DFT results

r²SCAN+rVV10 predicts that orthorhombic CdSnAsP (I2_12_12_1) has a theoretical bandgap of 0.4 eV.
r²SCAN+rVV10 predicts that GeSiTe3 (P-31m) has a theoretical bandgap of 0.0 eV.
r²SCAN predicts that Na2MgRuH6 (Fm-3m) has a theoretical bandgap of 1.6 eV.
HSE06 gives Bi2O3 (C2) a theoretical bandgap of 3.2 eV. In the lab, Bi2O3 (P21/c) shows a band gap of 2.8 eV (approximate).
HSE06 predicts that In4B9N13 (P-6m2) has a theoretical bandgap of 0.9 eV.
HSE06 predicts that trigonal HgZn3Si21P3 (P-3m1) has a theoretical bandgap of 0.6 eV.
r²SCAN+U gives monoclinic Mg8CdMo15O32 (Cm) a theoretical bandgap of 1.1 eV.
HSE06 gives CuHg2PCl2 (Fdd2) a theoretical bandgap of 2.5 eV.
HSE06 predicts that monoclinic Cu2CdGeTeSe3 (Cm) has a theoretical bandgap of 0.8 eV.
r²SCAN predicts that triclinic MgMo9Zn7Al18Ge (P1) has a theoretical bandgap of 0.0 eV.
r²SCAN gives cubic RuPtZn6 (Fm-3m) a theoretical bandgap of 0.0 eV.
r²SCANh gives triclinic La7NiThTa7O32 (P1) a theoretical bandgap of 2.6 eV.